{"compound": "wurtzite GaN", "space_group": "P63mc", "system": "Re on Ga's site, charge +1, spin 1/2, about Cs symmetry, nucleus: Re with 4 N at 1.93 to 2.04 Å, part of the defect and with the most spin", "method": "DD-PBE0 on HSE06 geometries", "remark": "transition-metal guests' couplings missed their lab check; the orbital term is left out, and may be large", "anisotropic ¹⁸⁷Re hyperfine constant b (A∥ = a + 2b) [MHz]": -211}
{"compound": "rutile TiO2", "space_group": "P42/mnm", "system": "Re on Ti's site, charge 0, spin 3/2, about D2h symmetry, nucleus: Re with 6 O at 2.00 Å, part of the defect and with the most spin", "method": "HSE06", "remark": "transition-metal guests' couplings missed their lab check; the orbital term is left out, and may be large", "anisotropic ¹⁸⁷Re hyperfine constant b (A∥ = a + 2b) [MHz]": -5.21}
{"compound": "rutile SnO2", "system": "Re substituting for Sn, charge +2, spin 1/2, about D2h symmetry, nucleus: Re with 6 O at 1.89 to 1.94 Å, part of the defect and with the most spin", "method": "HSE06", "remark": "transition-metal guests' couplings missed their lab check; the orbital term is left out, and may be large", "anisotropic ¹⁸⁷Re hyperfine constant b (A∥ = a + 2b) [MHz]": -239}
{"compound": "beta-Si3N4", "system": "Re substituting for Si, charge +2, spin 1/2, about Cs symmetry, nucleus: Re with 4 N at 1.84 to 1.87 Å, part of the defect and with the most spin", "method": "PBEsol on HSE06 geometries", "remark": "transition-metal guests' couplings missed their lab check; the orbital term is left out, and may be large", "anisotropic ¹⁸⁷Re hyperfine constant b (A∥ = a + 2b) [MHz]": 194}